{"formula": "SiH3CH3* → SiH2CH3* + H* on the Ni-terminated (100) surface of δ-Ni2Si (b < a < c setting) with 7.6 CH3/nm² preadsorbed", "case": "1.05 nm² cell", "xc": "harmonic transition-state theory on RPBE//rev-vdW-DF2", "remark": "the surface itself rearranges; the layer rearranges into a higher form than its reference, and a lower one may exist; the search may have missed a lower arrangement of the layer; getting through the layer probably has a higher barrier", "300 °C reverse rate constant per site at unit coverages, log10(k/s⁻¹)": 9.1}
{"formula": "Ru", "sg": "P63/mmc", "case": "cleavage through a sheet of Zr on Ru sites in the (0001) plane, 3.95 Zr per nm² or 1 per 4 primitive cells of the plane, neutral cell, cut between atomic planes 2.13 Å apart", "xc": "r2SCAN", "remark": "this method missed its lab check", "relaxed ΔW_sep per Zr atom (bulk-to-surface E_seg, negative if embrittling) [eV]": -0.97, "relative change in relaxed W_sep vs. the pure crystal [%]": -10.7}
{"formula": "surface-hydroxylated m-HfO2(-111) (2.3 OH_t and 2.3 OH_br per nm²)", "case": "O atom (in HOZn; bonded to H and Zn, and to Hf of the surface) of the adsorbed product of the step O-ZnEt* + H2O → O-Zn(OH)* + C2H6 (earlier: ZnEt2 binds at O-H and loses Et as C2H6), coverage 0.76 per nm²", "xc": "r²SCAN ΔSCF on r²SCAN+rVV10 geometries", "remark": "not checked against measurements; the product may have lower forms", "O 1s core-level shift with respect to O bound to 2 H atoms in gaseous H2O [eV]": -3.08, "O 1s CLS in the initial-state approximation, relative to O bonded to 2 H in an isolated H2O molecule [eV]": 0.15, "electronic relaxation part of the oxygen 1s XPS shift, referenced to O attached to 2 H in H2O vapour [eV]": -3.23}
{"formula": "rhombohedral perovskite LaAlO3", "case": "vanadium substituting for Al, net spin 1 μB at charge +1 and 2 μB at charge 0", "xc": "HISS", "remark": "the carrier changes its orbital on the way; such barriers missed their lab check, and real ones can be far lower", "Marcus barrier for electron capture in charge state +1 [eV]": 1.00, "non-radiative hole-capture barrier by Marcus theory, starting from charge state 0 [eV]": 0.69}
{"formula": "SiH2Cl2 at the OH-terminated Si(111) surface, one OH per topmost Si", "case": "coverage 0.87 per nm², intact", "xc": "r²SCAN+rVV10", "remark": "an idealized termination", "surface deformation energy [eV]": 0.23, "adsorbate preparation energy [eV]": 0.12, "adsorbate-surface interaction energy relative to the deformed fragments [eV]": -0.76, "nonlocal correlation contribution to the adsorption energy (dispersion) [eV]": -0.29, "adsorption ΔZPE [eV]": 0.04, "highest harmonic ν̃ of the adsorbate [cm^-1]": 2325}
{"formula": "Sb_i in amorphous AlN", "case": "Fermi level at mid-gap", "xc": "DD-PBE0 on r²SCAN geometries", "remark": "not checked against measurements; a learned potential made the glass", "charge state with the lowest formation energy [e]": 1}
{"formula": "gaseous CoCp(CO)(py)", "case": "name: carbonyl(cyclopentadienyl)(pyridine)cobalt", "xc": "G0W0@ωB97X-D3(BJ)//ωB97X-D3(BJ)", "remark": "not checked against measurements; a ground state's spin is unsure", "ionisation energy of occupied level 7, counted from the highest, degenerate levels grouped [eV]": 8.0, "ionisation energy of occupied level 8, counted from the highest, degenerate levels grouped [eV]": 8.4, "ionisation energy of occupied level 9, counted from the highest, degenerate levels grouped [eV]": 9.4, "ionisation energy of occupied level 10, counted from the highest, degenerate levels grouped [eV]": 9.7, "ionisation energy of occupied level 11, counted from the highest, degenerate levels grouped [eV]": 10.3, "ionisation energy of occupied level 12, counted from the highest, degenerate levels grouped [eV]": 10.3}
{"formula": "amorphous GeS2", "case": "reaction Ge-S + HCl → Ge-Cl + H-S of one molecule with one Ge-S bond, at one 2.21 Å bond picked as typical, with the attacked Ge bonded to 4 S, and the leaving S to 2 Ge at an angle of 98° to the bond", "xc": "transition-state theory on r²SCAN+rVV10", "remark": "not checked against measurements; a learned potential made the glass; leaves out any barrier to the bond's final parting; no tunnelling or back reaction", "log₁₀(k_0/s⁻¹) at 25 °C, with the zero-point term absorbed into the prefactor k_0": 13.4, "log10 of the reaction rate constant k in s⁻¹ at 400 °C, starting from the molecular precursor state beside the bond": 6.3, "log₁₀ k_eff (effective rate per bond in s⁻¹, equilibrium with 1 bar gas, 400 °C)": -2.8, "log₁₀(k_0/s⁻¹) at 400 °C, with the zero-point term absorbed into the prefactor k_0": 13.1, "log10 of the reaction rate constant k in s⁻¹ at 900 °C, starting from the molecular precursor state beside the bond": 9.1, "log₁₀ k_eff (effective rate per bond in s⁻¹, equilibrium with 1 bar gas, 900 °C)": 1.0}
{"formula": "a shorted capacitor of wurtzite Al0.67Sc0.33N (0001) between W(110) electrodes", "case": "8 cation planes thick, ordered alloy with zigzag chains of the rarer cation, bcc W strained to fit the film, abrupt single-domain model, with 2/3 N added for each outermost cation at its top interface, polarized away from the top interface", "xc": "r²SCAN+rVV10", "remark": "not checked against measurements; an electrode reconstructed", "P_⊥ (E = 0, mid-film structure, vs. layered hexagonal) [μC/cm²]": 104.2, "dielectric displacement at the film centre [μC/cm²]": 102.9, "relative change in out-of-plane lattice spacing from bulk to film center at the same in-plane lattice [%]": -0.3}
{"formula": "a single Co adatom on Cu(100) with Ir in a quarter of its top layer", "xc": "r²SCAN+rVV10", "remark": "not checked against measurements; the adatom is partly embedded, or the surface buckles under it; the added element's arrangement is assumed", "minimum activation energy for surface diffusion by hopping [eV]": 0.523}
{"formula": "I/Al(100) with 9.4 I atoms nm⁻² adsorbed on the originally clean surface", "case": "removal of one surface atom as AlI(g), 1.27 nm² cell", "xc": "r²SCAN+rVV10", "remark": "not checked against measurements; a rebuilt layer, which a real surface needn't reach; an upper bound", "E_rem, lowest value among the sites found, any ligands sourced from the surface [eV]": 2.32}
{"formula": "amorphous InGaZnO_x (In/Ga/Zn molar ratio 2/3/1)", "case": "O atom (bonded to 1 In and 2 Ga; 2.30 Å from the defect) at interstitial H (charge +1; as a hydroxyl; nearest metals Ga at 2.3 Å, Ga at 2.6 Å, In at 2.6 Å, In at 3.0 Å and Ga at 3.0 Å)", "xc": "r2SCAN", "remark": "such values missed their lab check; a learned potential made the glass", "oxygen-17 quadrupolar coupling C_Q [MHz]": 5.85, "electric field gradient asymmetry parameter": 0.31}
{"formula": "rutile SnO2", "case": "Zn–F defect pair (Zn_Sn–F_O), charge 0, spin 1/2, about Cs symmetry, nucleus: Sn with 6 O at 2.01 to 2.14 Å, 2.14 Å from the atom with the most spin", "xc": "DD-PBE0 on HSE06 geometries", "local spin population from Voronoi analysis [electrons]": -0.006}
{"formula": "hydroxylated m-ZrO2(-111) at a bridging OH coverage of 4.5 nm⁻²", "case": "F atom (bonded to Cl) of intact adsorbed ClF3, coverage 0.75 per nm²", "xc": "r²SCAN+rVV10", "remark": "at best metastable, as a reacted form is lower", "bond length d(F-Cl) [angstrom]": 1.76, "vertical position with respect to the top non-H surface atom prior to adsorption [angstrom]": 2.7}
{"formula": "second saddle point along the path for aqueous-phase Si–N cleavage by H2PO4⁻ in a Si(NHSiH3)(NH2)2–NH2 cluster representing silicon nitride", "case": "3 further explicit waters, etchant at 1 mol/L, associative path; at this point: Si-N breaks", "xc": "ωB97M-V/SMD//B3LYP-D4", "Si–N(leaving group) Wiberg bond index": 0.14, "intrinsic atomic orbital partial charge on the central silicon atom [e]": 1.76, "IAO-derived partial atomic charge on the N being displaced [e]": -0.84}
{"formula": "atomic Cl on AlCl-precovered (4.9 nm⁻²) Al/Rh-terminated RhAl(110)", "case": "1.01 nm² cell", "xc": "optB88-vdW//rev-vdW-DF2", "remark": "the same calculation in rev-vdW-DF2 missed its lab check on clean surfaces; an adsorbed state may be short-lived", "adsorption energy ΔE_ads (exothermic negative) [eV]": -3.18, "adsorption energy relative to that on the clean surface (positive = destabilized) [eV]": 0.32}
{"formula": "the transition state of the gas-phase abstraction Ta(N(CH3)2)5 + CH3 → Ta(CH3NCH2)(N(CH3)2)4 + CH4", "case": "doublet path", "xc": "ωB97X-D3(BJ)", "length of the breaking C–H bond [angstrom]": 1.27, "Mayer bond order of the breaking C–H bond": 0.62, "length of the forming C–H bond [angstrom]": 1.48, "C–H Mayer bond order (forming bond)": 0.43}
{"formula": "α-Al2O3", "case": "As substituting for O, net spin 0 μB at charge +1 and 1 μB at charge 0", "xc": "r2SCAN", "mass-weighted displacement ΔQ between charge states +1 and 0 [amu^½ Å]": 6.53, "largest single-atom relaxation between charge states +1 and 0 [angstrom]": 0.67}
{"formula": "amorphous Ga-Zn-O with Ga:Zn = 1:5", "case": "O atom (bonded to 1 Ga and 2 Zn; 2.68 Å from the defect) at an O vacancy (charge 0; the missing O was bonded to 4 Zn; nearest metals Zn at 1.5 Å, Zn at 1.7 Å, Zn at 2.4 Å, Zn at 2.9 Å and Zn at 3.0 Å)", "xc": "LAK on r²SCAN geometries", "remark": "such values missed their lab check; a learned potential made the glass; includes a lasting rearrangement of the glass", "oxygen-17 quadrupolar coupling C_Q [MHz]": 4.69}
{"formula": "TiSi", "sg": "Pnma", "case": "vacancy–C defect pair (V_Ti–C_i)", "xc": "r2SCAN", "remark": "only metastable, as the same atoms are lower as a pair", "relaxation volume in a 192-site supercell [Å3]": -3.8, "nearest defect atom–Si distance [angstrom]": 2.01, "separation between the C defect and the vacancy center [angstrom]": 1.51, "Q_Bader(C), defect atom [e]": -2.28}
{"formula": "bare Pt(111)", "case": "Al atom (in CH3Al; bonded to C, and to 3 Pt of the surface) of reacted AlMe3 (split into CH3Al (on Pt) and 2 × CH3 (on Pt)), coverage 0.94 per nm²", "xc": "r²SCAN ΔSCF on r²SCAN+rVV10 geometries", "remark": "not checked against measurements; other products may be lower", "core-level Al 2p3/2 binding-energy shift (relative to Al bonded to 3 C in gaseous AlMe3, after adding the adsorbate-free surface's work function) [eV]": -1.18, "initial-state part of the Al 2p3/2 shift (relative to Al bonded to 3 C in gaseous AlMe3, after adding the adsorbate-free surface's work function) [eV]": 2.05, "final-state (screening) part of the Al 2p3/2 shift (relative to Al bonded to 3 C in gaseous AlMe3, after adding the adsorbate-free surface's work function) [eV]": -3.23}
{"formula": "MgCl2 (10-14)", "case": "ligand transfer Cl* + Zn(C2H5)2 → C2H5* + ZnCl(C2H5), which hands C2H5 to a top Mg atom (originally bonded to 5 Cl), 1.56 nm² cell", "xc": "rev-vdW-DF2//r²SCAN+rVV10", "remark": "r2SCAN+rVV10 missed its lab check on barriers; a lower path may exist; the saddle may be that of another motion", "forward activation barrier starting from the adsorbed reactant [eV]": 1.52, "transition-state energy relative to the separated reactants [eV]": 1.03, "reverse activation energy from the adsorbed products [eV]": 0.37}
{"formula": "ordered In0.25Al0.75As", "sg": "P-43m", "case": "interstitial Fe, an ordered alloy", "xc": "DD-RSH-CAM", "remark": "a lower state may be missing; this method missed its lab check on levels", "E_ZPL (hole capture, initial charge +1) [eV]": 1.48, "relaxation energy for hole capture in charge state +1 [eV]": 0.35, "avg. phonon energy (h⁺ capture at q = +1) [meV]": 29, "lower-bound Huang-Rhys factor for capture of a hole by the defect with charge +1": 12.1, "classical NMP hole-capture barrier (initial charge state +1) [eV]": 0.89, "emission peak energy for radiative hole capture in charge state +1 [eV]": 1.12}
{"formula": "water-induced splitting of the Si–N linkage of SiF3-NHSiH3 (a molecular model of silicon nitride) in aqueous media", "case": "4 further explicit waters, in pure water, associative path", "xc": "r²SCAN-D4/SMD//B3LYP-D4", "remark": "this method missed its lab check; in ωB97M-V/SMD it lies below a neighboring minimum, so is no barrier from that side", "relative free energy of the second transition structure (H transfer) at 25 °C, with the sum of the isolated reactants set to zero [kJ/mol]": -5.1}
{"formula": "InGaZnO4", "sg": "P2/m", "case": "W on In's site, Ga and Zn ordered in rows, charge +1, spin 1, on the In site with 6 O at a mean 2.19 Å, about C2h symmetry, nucleus: Ga with 5 O at 1.86 to 2.16 Å, 3.61 Å from the atom with the most spin, mean of 2 alike", "xc": "r²SCAN on HSE06 geometries", "remark": "sensitive to the k-mesh", "⁶⁹Ga quadrupolar coupling constant C_Q [MHz]": 15.7, "local spin population from Voronoi analysis [electrons]": 0.002}
{"formula": "(110)-oriented InP with a clean surface", "case": "etch step SF4(g) → 2 F (each on 1 In) + SF2 (on 1 P) (SF4 breaking its S-F bond), 1.47 nm² cell", "xc": "r²SCAN+rVV10", "remark": "the saddle may be that of another motion", "ZPE correction to the activation energy (from the start of the reaction path) [eV]": -0.02, "zero-point correction to the apparent activation barrier, measured from the separated reactants [eV]": -0.02}
{"formula": "P on Si's site with added H near the SiO2/Si(001) interface, model 3", "case": "7.7 Å into the Si from interface 1", "xc": "r2SCAN", "remark": "one site in one model; the passivant doesn't stay bonded at the defect; this method missed its lab check", "relaxed Si-H bond length, charge 0 [angstrom]": 1.613, "ν̃_harm(Si-H), charge state 0 [cm^-1]": 1383, "Si-D stretch frequency in the harmonic approximation, charge state 0 [cm^-1]": 995, "ν_anh(Si-D), charge 0 [cm^-1]": 920}
{"formula": "Ru(PF3)(ads) on RuAl(110) with Al/Ru termination", "xc": "optB88-vdW//rev-vdW-DF2", "remark": "the same calculation in rev-vdW-DF2 missed its lab check", "formation energy referenced to solid Ru and gas-phase HF, PH3 and H2 [eV]": -1.56}
{"formula": "amorphous In-Zn-O with In:Zn = 1:5", "case": "Zn atom (neighbours O at 1.86, 1.87 and 1.97 Å; nearest metal Zn at 2.91 Å; 2.49 Å from the defect) at an O vacancy (charge +2; the missing O was bonded to 4 Zn; nearest metals Zn at 1.9 Å, Zn at 2.2 Å, Zn at 2.5 Å, Zn at 2.5 Å and Zn at 3.3 Å)", "xc": "r2SCAN", "remark": "not checked against measurements; a learned potential made the glass; without the cell's charged background, about 0.2 eV higher per unit of positive charge; with the core hole its sign may differ", "Zn 1s binding energy shift without final-state effects, relative to the Zn average in the defect-free film [eV]": 1.25, "ΔE_B(Zn 1s, initial state) with respect to the same site in the defect-free cell [eV]": 1.17}
{"formula": "clean anatase TiO2(101) surface", "case": "surface Ti atom (bonded to 5 O, and to F of the adsorbate; 0.9 Å below the adsorbate-free surface's top heavy atom; one of 2 alike) beside reacted hexafluorobutadiene (rearranged), coverage 0.86 per nm²", "xc": "r²SCAN ΔSCF on r²SCAN+rVV10 geometries", "remark": "its lab check passed, but had no case like this; other products may be lower; less sure for a transition metal in a compound", "XPS chemical shift of Ti 2p3/2 from the substrate component [eV]": -0.13, "initial-state contribution to the Ti 2p3/2 core-level shift relative to the substrate peak [eV]": -0.37, "final-state contribution to the Ti 2p3/2 core-level shift relative to the substrate peak [eV]": 0.24}
{"formula": "amorphous In-Zn-O with In:Zn = 1:2", "case": "Zn atom (bonded to 4 O and 1 H; to 4 O without the defect; 2.13 Å from the defect) at an O vacancy holding one H (charge +1; as H on metal; the missing O was bonded to 2 In and 2 Zn; nearest metals Zn at 2.0 Å, In at 2.1 Å, Zn at 2.1 Å, In at 2.5 Å and Zn at 2.9 Å)", "xc": "LAK on r²SCAN geometries", "remark": "such values missed their lab check; a learned potential made the glass", "⁶⁷Zn quadrupolar coupling constant C_Q [MHz]": 31.7}
{"formula": "Si–O bond cleavage by HF in the low-k organosilicate cluster model Si(CH3)(OH)2-OSiH3 in aqueous solution", "case": "no further explicit waters, etchant at 1 mol/L, associative path", "xc": "ωB97M-V/SMD//B3LYP-D4", "remark": "this method missed its lab check", "relative electronic energy of the pre-reactive complex (separated reactants set to zero) [kJ/mol]": -30.3, "E_elec rel. to isolated reactants (TS1, Si-F formation/H transfer) [kJ/mol]": 54.2, "relative electronic energy of the adduct intermediate (separated reactants set to zero) [kJ/mol]": 6.6, "ΔE(TS2, Si–O cleavage + H transfer) vs. separated reactants [kJ/mol]": 58.5, "product complex (PC) electronic energy relative to infinitely separated reactants [kJ/mol]": -46.6}